Simulation summary

crystal  symmetry  method  remark  result
monoclinic Nb5Rh  C2/m  DFT-r2SCAN  -  intermediate principal plasma energy normalized to the largest 0.98; flat-surface absorptance averaged over the solar spectrum 29 %; visible light transmittance of a film 10 nm thick 16 %; plasmonic quality factor −ε_1/ε_2 at 633 nm 0.49; reflectance at 633 nm 69 %; absolute reflectance anisotropy between polarizations at 633 nm 1 points
Co5Si2B  I4/mcm  DFT-r2SCAN  -  intermediate principal plasma energy normalized to the largest 0.55; flat-surface absorptance averaged over the solar spectrum 47 %; visible light transmittance of a film 10 nm thick 25 %; plasmonic quality factor −ε_1/ε_2 at 633 nm 0.00; reflectance at 633 nm 50 %; absolute reflectance anisotropy between polarizations at 633 nm 5 points
tetragonal LaCoSiN  P4/nmm  DFT-r2SCAN  -  intermediate principal plasma energy normalized to the largest 0.93; flat-surface absorptance averaged over the solar spectrum 63 %; visible light transmittance of a film 10 nm thick 44 %; plasmonic quality factor −ε_1/ε_2 at 633 nm 0.00; reflectance at 633 nm 34 %; absolute reflectance anisotropy between polarizations at 633 nm 1 points
tetragonal PuRh2Si2  I4/mmm  DFT-r2SCAN  -  intermediate principal plasma energy normalized to the largest 0.93; flat-surface absorptance averaged over the solar spectrum 44 %; visible light transmittance of a film 10 nm thick 28 %; plasmonic quality factor −ε_1/ε_2 at 633 nm 0.18; reflectance at 633 nm 57 %; absolute reflectance anisotropy between polarizations at 633 nm 10 points
orthorhombic Tm6Ni2Si  Immm  DFT-r2SCAN  -  intermediate principal plasma energy normalized to the largest 0.96; flat-surface absorptance averaged over the solar spectrum 43 %; visible light transmittance of a film 10 nm thick 27 %; plasmonic quality factor −ε_1/ε_2 at 633 nm 0.08; reflectance at 633 nm 54 %; absolute reflectance anisotropy between polarizations at 633 nm 12 points
Cr2C  P-31m  DFT-r2SCAN  only rough, in a semimetal  intermediate principal plasma energy normalized to the largest 1
HfGe2  Cmcm  DFT-r2SCAN  -  intermediate principal plasma energy normalized to the largest 0.98; flat-surface absorptance averaged over the solar spectrum 42 %; visible light transmittance of a film 10 nm thick 18 %; plasmonic quality factor −ε_1/ε_2 at 633 nm 0.00; reflectance at 633 nm 57 %; absolute reflectance anisotropy between polarizations at 633 nm 7 points
Mn3Fe2Si3  P63/mcm  DFT-r2SCAN  -  intermediate principal plasma energy normalized to the largest 0.60; flat-surface absorptance averaged over the solar spectrum 46 %; visible light transmittance of a film 10 nm thick 24 %; plasmonic quality factor −ε_1/ε_2 at 633 nm 0.00; reflectance at 633 nm 54 %; absolute reflectance anisotropy between polarizations at 633 nm 2 points
orthorhombic TiNb5  Cmmm  DFT-r2SCAN  -  intermediate principal plasma energy normalized to the largest 0.83; flat-surface absorptance averaged over the solar spectrum 31 %; visible light transmittance of a film 200 nm thick 0.00 %; plasmonic quality factor −ε_1/ε_2 at 555 nm 0.01; reflectance at 555 nm 52 %; absolute reflectance anisotropy between polarizations at 555 nm 1 points
rhombohedral Hf4N3  R3m  DFT-r2SCAN  -  intermediate principal plasma energy normalized to the largest 1; flat-surface absorptance averaged over the solar spectrum 44 %; visible light transmittance of a film 200 nm thick 0.00 %; plasmonic quality factor −ε_1/ε_2 at 555 nm 0.19; reflectance at 555 nm 52 %; absolute reflectance anisotropy between polarizations at 555 nm 8 points
tetragonal Nb4NiGe  P4/mcc  r2SCAN+rVV10  -  intermediate principal plasma energy normalized to the largest 0.65; flat-surface absorptance averaged over the solar spectrum 40 %; visible light transmittance of a film 10 nm thick 17 %; plasmonic quality factor −ε_1/ε_2 at 633 nm 0.00; reflectance at 633 nm 60 %; absolute reflectance anisotropy between polarizations at 633 nm 0 points
monoclinic La7Ir5  C2/m  DFT-r2SCAN  -  intermediate principal plasma energy normalized to the largest 0.85; flat-surface absorptance averaged over the solar spectrum 48 %; visible light transmittance of a film 10 nm thick 22 %; plasmonic quality factor −ε_1/ε_2 at 633 nm 0.00; reflectance at 633 nm 48 %; absolute reflectance anisotropy between polarizations at 633 nm 12 points
AlB2-type scandium diboride  -  DFT-r2SCAN  -  intermediate principal plasma energy normalized to the largest 1; visible light transmittance of a film 10 nm thick 37 %; plasmonic quality factor −ε_1/ε_2 at 633 nm 0.00; reflectance at 633 nm 34 %; absolute reflectance anisotropy between polarizations at 633 nm 6 points
ErNi5H6  P3m1  DFT-r2SCAN  -  intermediate principal plasma energy normalized to the largest 0.65; flat-surface absorptance averaged over the solar spectrum 46 %; visible light transmittance of a film 10 nm thick 50 %; plasmonic quality factor −ε_1/ε_2 at 633 nm 0.42; reflectance at 633 nm 51 %; absolute reflectance anisotropy between polarizations at 633 nm 5 points
tetragonal YCu2Ge2  I4/mmm  DFT-r2SCAN  -  intermediate principal plasma energy normalized to the largest 1; flat-surface absorptance averaged over the solar spectrum 44 %; visible light transmittance of a film 10 nm thick 30 %; plasmonic quality factor −ε_1/ε_2 at 633 nm 0.07; reflectance at 633 nm 50 %; absolute reflectance anisotropy between polarizations at 633 nm 14 points
tetragonal CdIn2SnAs4  I-42m  r2SCAN+rVV10  only rough, in a semimetal  intermediate principal plasma energy normalized to the largest 0.89